Ti₄Al₅ (space group #139), neutral He interstitial defect (Heᵢ), 27-atom simulation cell | r²SCAN | electronic density of states near the Fermi level (within about 0.4 eV) 0.640 states/eV per atom
V₂TaMoS₈ (space group #44) | optPBE-vdW (remark: doubtful: the average over energy may be far from the value at the Fermi level itself, and can even change the other way) | electronic density of states near the Fermi level (within about 0.4 eV) 0.472 states/eV per atom
Sc8AgGa2 (space group C2/m) | HISS | electronic density of states near the Fermi level (within about 0.4 eV) 0.722 states/eV per atom
Hf₃Co₂Ga₄ (space group #143), neutral Hf antisite on the Ga site (Hf_{Ga}) (12-fold site), 27-atom simulation cell | BEEF-vdW | electronic density of states near the Fermi level (within about 0.4 eV) 0.507 states/eV per atom
Ti3ZrO (space group Pm-3m) | HSE12s | electronic density of states near the Fermi level (within about 0.4 eV) 0.563 states/eV per atom
Ti3Ir4In (space group P4/mmm), Cd substituting for In, 1 in 4 | r2SCAN+SOC | electronic density of states near the Fermi level (within about 0.4 eV) 0.572 states/eV per atom
Y₈Ge₃TeSe₄ (space group #166), neutral B interstitial defect (Bᵢ), 32-atom simulation cell | LDA | electronic density of states near the Fermi level (within about 0.4 eV) 0.306 states/eV per atom
Hf3ZrTi2Ni2 (space group I4mm) | MS1 | electronic density of states near the Fermi level (within about 0.4 eV) 1.055 states/eV per atom